First-principles data

## the reaction Mo((CH3)3CN)2(N(CH3)2)2* → Mo((CH3)3CN)2(CH3NCH2)(N(CH3)2)* + H* on Mo(110) precovered with 14.3 Al per nm², 1.75 nm² cell
harmonic transition-state theory on RPBE//rev-vdW-DF2 results
remark: may be too fast, as any rise to the separated fragments isn't counted
base-10 logarithm of the reactive sticking coefficient at 300 °C: -30.2

## the reaction CH3OH* → CH3O* + H* on Ru(10-15) precovered with 2.2 tmm per nm², 1.35 nm² cell, tmm: trimethylenemethane
harmonic transition-state theory on optB88-vdW//rev-vdW-DF2 results
remark: the same calculation in rev-vdW-DF2 missed its lab check on clean surfaces' barriers; the layer has a lower arrangement that the search missed; counts from the reactant's rearranged layer; the top may be too high, as its layer is in a higher form than the reactant's; the search may have missed a lower arrangement of the layer; any barrier to entering the layer is left out
log10 of the unblocked reaction probability per gas-surface encounter at 300 °C (no blocking by the layer): 0.0

## RuCl4* → RuCl3* + Cl* over Al-terminated RuAl(100) in the presence of 2.8 CH3CH(CH2)CH3 per nm², 1.07 nm² cell
harmonic transition-state theory on r2SCAN+rVV10//rev-vdW-DF2 results
remark: the same calculation in rev-vdW-DF2 missed its lab check on clean surfaces' barriers; may be too fast, as any rise to the separated fragments isn't counted; may be bound too weakly, as this method favours another spin
log10 of the unblocked reaction probability per gas-surface encounter at 300 °C (no blocking by the layer): 0.0

## elementary step IrH(PF3)4* → IrH(PF3)3* + PF3* on Ir(111) at an P precoverage of 5.0 nm⁻², 1.61 nm² cell
harmonic transition-state theory on RPBE//rev-vdW-DF2 results
base-10 logarithm of the reactive sticking coefficient at 300 °C: -21.6

## reaction CoCp2* → Co(Cp)* + (Cp)* on Co/Si-terminated CoSi(100) precovered with 20.5 Co per nm², 1.56 nm² cell
harmonic transition-state theory on optB88-vdW//rev-vdW-DF2 results
remark: the same calculation in rev-vdW-DF2 missed its lab check on clean surfaces' barriers; the path may rise further; only an estimate, as no saddle converged; may be too fast, as any rise to the separated fragments isn't counted
base-10 logarithm of the reactive sticking coefficient at 300 °C: 0.0

## Cl transfer to the surface (SiCl4* → SiCl3* + Cl*) on the Si-terminated (112) slab of tetragonal MoSi2 with a preadsorbed I layer of 5.6 atoms nm⁻², 1.24 nm² cell
harmonic transition-state theory on r2SCAN+rVV10//rev-vdW-DF2 results
remark: the same calculation in rev-vdW-DF2 missed its lab check on clean surfaces' barriers; the barrier may be too high, as the path starts above the reactants' lowest state; the surface itself rearranges; the layer rearranges into a higher form than its reference, and a lower one may exist; the search may have missed a lower arrangement of the layer; may be too fast, as any rise to the separated fragments isn't counted
log10 of the unblocked reaction probability per gas-surface encounter at 300 °C (no blocking by the layer): -22.5

## splitting of surface-bound SiHCl3 into adsorbed SiHCl2 and one chlorine adatom on the silicon-terminated (10-12) face of NbSi2 precovered with 16.9 niobium atoms per square nanometer, 1.53 nm² cell
harmonic transition-state theory on optB88-vdW//rev-vdW-DF2 results
remark: the same calculation in rev-vdW-DF2 missed its lab check on clean surfaces' barriers; the surface itself rearranges; counts from the reactant's rearranged layer; the layer is metastable; the path may rise further; only an estimate, as no saddle converged; may be too fast, as any rise to the separated fragments isn't counted; a reactant or product has no intact minimum
base-10 logarithm of the reactive sticking coefficient at 300 °C: 0.0

## reaction Rh(cod)(Cp)* → Rh(cyclo[CCHCHCHCH])(cod)* + H* on Rh(211) precovered with 7.9 O per nm², 1.78 nm² cell, cod: 1,5-cyclooctadiene
harmonic transition-state theory on optB88-vdW//rev-vdW-DF2 results
remark: the same calculation in rev-vdW-DF2 missed its lab check on clean surfaces' barriers; the surface itself rearranges; the layer rearranges into a higher form than its reference, and a lower one may exist; may be too fast, as any rise to the separated fragments isn't counted
log10 of the unblocked reaction probability per gas-surface encounter at 300 °C (no blocking by the layer): -4.3

## the reaction H2* → 2 H* on Al-terminated Al3Ti(110) precovered with 8.6 I per nm², 1.4 nm² cell
harmonic transition-state theory on optB88-vdW//rev-vdW-DF2 results
remark: the same calculation in rev-vdW-DF2 missed its lab check on clean surfaces' barriers; the layer has a lower arrangement that the search missed; the surface itself rearranges; counts from the reactant's rearranged layer; the top may be too high, as its layer is in a higher form than the reactant's; the search may have missed a lower arrangement of the layer; may include a further rebuilding of the surface; a lower path may have been missed; DFT didn't follow the whole path
log10 of the unblocked reaction probability per gas-surface encounter at 300 °C (no blocking by the layer): -13.5

## the reaction Cu(P(CH3)3)(Cp)* → Cu(P(CH3)3)* + (Cp)* on Al-terminated θ-CuAl2(001) precovered with 2.7 CH3CH(CH2)CH3 per nm², 1.83 nm² cell
harmonic transition-state theory on rev-vdW-DF2 results
remark: this method missed its lab check on clean surfaces' barriers; the saddle has no imaginary mode on a rigid slab; the surface itself rearranges; the layer rearranges into a higher form than its reference, and a lower one may exist; the search may have missed a lower arrangement of the layer; may be too fast, as any rise to the separated fragments isn't counted
log10 of the unblocked reaction probability per gas-surface encounter at 300 °C (no blocking by the layer): 0.0

## Al(CH3)Cl2* → Al(CH3)Cl* + Cl* on Al-precovered Al/Co-terminated CoAl(110) (13.2 Al/nm²), 0.91 nm² cell
harmonic transition-state theory on r2SCAN+rVV10//rev-vdW-DF2 results
remark: the same calculation in rev-vdW-DF2 missed its lab check on clean surfaces' barriers; the saddle has no imaginary mode on a rigid slab; the slab's lower magnetic state isn't used; may be too fast, as any rise to the separated fragments isn't counted; a reactant or product has no intact minimum; further bonds break past the saddle
base-10 logarithm of the reactive sticking coefficient at 300 °C: 0.0

## splitting of surface-bound Ta(CH3)3Cl2 into adsorbed Ta(CH2)(CH3)2Cl2 and one hydrogen adatom on the silicon-terminated (10-12) face of TaSi2 precovered with 7.9 chlorine atoms per square nanometer, 1.53 nm² cell
harmonic transition-state theory on rev-vdW-DF2 results
remark: this method missed its lab check on clean surfaces' barriers; the surface itself rearranges; counts from the reactant's rearranged layer; the top may be too high, as its layer is in a higher form than the reactant's; may include a further rebuilding of the surface; may be too fast, as any rise to the separated fragments isn't counted
log10 of the unblocked reaction probability per gas-surface encounter at 300 °C (no blocking by the layer): -21.5

## reaction SiH3CH3* → SiH2CH3* + H* on Si-terminated CoSi2(111) precovered with 4.0 (Cp) per nm², 1.49 nm² cell
harmonic transition-state theory on RPBE//rev-vdW-DF2 results
remark: the layer has a lower arrangement that the search missed; the barrier may be too high, as the path starts above the reactants' lowest state; the saddle is mainly another motion than the bond's breaking
log10 of the unblocked reaction probability per gas-surface encounter at 300 °C (no blocking by the layer): -22.6